Calculated properties

- mercuric selenide (#154): PBE (remark: doubtful) calculated widest gap near the Fermi level 1.244 eV, calculated gap between filled and empty levels 1.244 eV; vs measured: HgSe (F-43m): band gap = 0.0 eV (zero-gap material)